Simulation summary

Crystal & Symmetry & Theory & Result \\
\hline
Pd2PtAl6 & P1 & r2SCAN meta-GGA & D$_{calc}$ 6.38 g cm⁻³; decomposition energy ΔE$_d$ (compound minus competing phases) 23 meV/atom; energy of cohesion 4.69 eV atom⁻¹; density of states at the Fermi energy 0.30 per eV per atom \\
HgTiO3 & R3c & r²SCAN+rVV10 & D$_{calc}$ 8.64 g cm⁻³; energy of cohesion 5.00 eV atom⁻¹ \\
Co$_2$VSi & Fm-3m & r2SCAN meta-GGA & D$_{calc}$ 7.33 g cm⁻³; decomposition energy ΔE$_d$ (compound minus competing phases) -59 meV/atom; energy of cohesion 5.16 eV atom⁻¹; density of states at the Fermi energy 0.67 per eV per atom \\
Nb$_7$As$_2$S$_{14}$ & P2$_1$ & r2SCAN meta-GGA & D$_{calc}$ 4.64 g cm⁻³; decomposition energy ΔE$_d$ (compound minus competing phases) 32 meV/atom; energy of cohesion 5.08 eV atom⁻¹; density of states at the Fermi energy 0.17 per eV per atom \\
FeGa$_3$O$_6$ & P2$_1$/m & r²SCAN+U & D$_{calc}$ 5.63 g cm⁻³; decomposition energy ΔE$_d$ (compound minus competing phases) 29 meV/atom \\
Cu$_2$Ti$_3$O$_7$ & P2$_1$/c & r2SCAN meta-GGA & D$_{calc}$ 4.20 g cm⁻³; decomposition energy ΔE$_d$ (compound minus competing phases) 66 meV/atom; energy of cohesion 6.03 eV atom⁻¹ \\
Sr2Si5N8 & Cc & r²SCAN+rVV10 & D$_{calc}$ 3.82 g cm⁻³; decomposition energy ΔE$_d$ (compound minus competing phases) 13 meV/atom; energy of cohesion 5.87 eV atom⁻¹ \\
SnTe2 & I4/mcm & r²SCAN+rVV10 & D$_{calc}$ 6.58 g cm⁻³; decomposition energy ΔE$_d$ (compound minus competing phases) 90 meV/atom; energy of cohesion 2.93 eV atom⁻¹; density of states at the Fermi energy 0.07 per eV per atom \\
Ni2TaGa & Fm-3m & r2SCAN meta-GGA & D$_{calc}$ 11.77 g cm⁻³; decomposition energy ΔE$_d$ (compound minus competing phases) 37 meV/atom; energy of cohesion 5.39 eV atom⁻¹; density of states at the Fermi energy 0.48 per eV per atom \\
La7Ti8Sb8O45(BO3) & P3 & r2SCAN meta-GGA & D$_{calc}$ 5.27 g cm⁻³; decomposition energy ΔE$_d$ (compound minus competing phases) 47 meV/atom; energy of cohesion 5.91 eV atom⁻¹ \\
BaSc$_{24}$S$_{25}$ & I4/m & r2SCAN meta-GGA & D$_{calc}$ 3.69 g cm⁻³; decomposition energy ΔE$_d$ (compound minus competing phases) 55 meV/atom; energy of cohesion 5.53 eV atom⁻¹; density of states at the Fermi energy 0.51 per eV per atom \\
Tc$_3$C$_2$ & P6$_3$/mmc & r2SCAN meta-GGA & D$_{calc}$ 9.89 g cm⁻³; decomposition energy ΔE$_d$ (compound minus competing phases) 35 meV/atom; energy of cohesion 6.84 eV atom⁻¹; density of states at the Fermi energy 0.32 per eV per atom \\
Zr$_{24}$OsW$_7$N$_{48}$ & Cm & r2SCAN meta-GGA & D$_{calc}$ 7.22 g cm⁻³; energy of cohesion 6.75 eV atom⁻¹ \\
BaLaYSnOS & P4/mmm & r²SCAN+rVV10 & D$_{calc}$ 5.48 g cm⁻³; decomposition energy ΔE$_d$ (compound minus competing phases) 31 meV/atom; energy of cohesion 5.61 eV atom⁻¹; density of states at the Fermi energy 0.12 per eV per atom \\
MoZn3In8Sn4Sb15Se & Cm & r²SCAN+rVV10 & D$_{calc}$ 5.76 g cm⁻³; decomposition energy ΔE$_d$ (compound minus competing phases) 108 meV/atom; energy of cohesion 2.90 eV atom⁻¹ \\
TiPd$_5$Te & P4/mmm & r2SCAN meta-GGA & D$_{calc}$ 9.80 g cm⁻³; decomposition energy ΔE$_d$ (compound minus competing phases) 68 meV/atom; energy of cohesion 4.38 eV atom⁻¹; density of states at the Fermi energy 0.78 per eV per atom \\
Ni$_3$Pd & P2/m & r2SCAN meta-GGA & D$_{calc}$ 9.95 g cm⁻³; decomposition energy ΔE$_d$ (compound minus competing phases) 52 meV/atom; energy of cohesion 4.45 eV atom⁻¹; density of states at the Fermi energy 1.02 per eV per atom \\
CsMnSe2 & C2/c & r²SCAN+rVV10 & D$_{calc}$ 4.46 g cm⁻³; decomposition energy ΔE$_d$ (compound minus competing phases) 63 meV/atom; energy of cohesion 3.49 eV atom⁻¹ \\
PbLu$_4$Se$_3$ & Pm-3m & r²SCAN+rVV10 & D$_{calc}$ 9.99 g cm⁻³; decomposition energy ΔE$_d$ (compound minus competing phases) 62 meV/atom; energy of cohesion 5.21 eV atom⁻¹; density of states at the Fermi energy 0.32 per eV per atom \\
Li$_3$Ni$_2$ZnAs$_3$ & Amm2 & r²SCAN+rVV10 & D$_{calc}$ 5.53 g cm⁻³; energy of cohesion 3.33 eV atom⁻¹; density of states at the Fermi energy 0.445 per eV per atom \\
Ga$_5$Cr$_3$O$_{12}$ & P2$_1$/m & r²SCAN+U & D$_{calc}$ 5.49 g cm⁻³ \\
CsSr$_3$Zn$_3$Si$_{20}$ & P4$_2$/mmc & r2SCAN meta-GGA & D$_{calc}$ 3.42 g cm⁻³; decomposition energy ΔE$_d$ (compound minus competing phases) 15 meV/atom; energy of cohesion 4.02 eV atom⁻¹; density of states at the Fermi energy 0.16 per eV per atom \\
GaSi$_3$C$_3$N & R3m & r2SCAN meta-GGA & D$_{calc}$ 4.01 g cm⁻³; energy of cohesion 5.95 eV atom⁻¹ \\
Pt$_{15}$MoS$_{16}$ & I-4 & r2SCAN meta-GGA & D$_{calc}$ 10.52 g cm⁻³; decomposition energy ΔE$_d$ (compound minus competing phases) 97 meV/atom; energy of cohesion 4.79 eV atom⁻¹ \\